First-principles data

Crystal; Space group; Functional; Bulk modulus [GPa]
intermetallic FeCo11; P-62m, No. 189; r2SCAN; 217
SrMo2(PO4)3; P-1, No. 2; r2SCAN+U; 56
Tc5Ge2As5; P-4n2, No. 118; r2SCAN+rVV10; 179
lanthanum palladium oxide La4Pd6O19; I23, No. 197; r2SCAN; 141